DFT results

Compound & Space group & Functional & Result \\
\hline
F₃HPb & P2₁/m & r2SCAN+rVV10 & magnetic moment 0.00 μB per atom \\
CaLu2Cu3Si3 & P-6m2 & DFT (r2SCAN) & magnetic moment 0.00 μB per atom \\
GaOCl & Pmmn & r2SCAN+rVV10 & magnetic moment 0.00 μB per atom \\
GeRb₂S₃ & C2/m & r2SCAN+rVV10 & formation energy -1.06 eV per atom \\
H₃C–Si–NH–Si(O)–Br surface dimer under +0.5% strain & - & Quantum ESPRESSO (PBE, equivalent core) & N 1s shift -0.53 eV; Si 2p shift of the right atom 1.86 eV \\
ordered W₀.₈Mo₀.₂C(010) surface & C2 & RPBE & adsorption energy of N by RPBE -0.98 eV \\
GaSc[Ir(CN)₆]2 under −1% strain & - & our DFT code (PBE-D4) & stiffness under even strain 35.0 GPa; binding of H2O 31.6 kJ/mol; largest sphere that fits 3.81 Å \\
SSb₂Se₂ & R-3m & r2SCAN+rVV10 & exfoliation energy 19.2 meV/Å² \\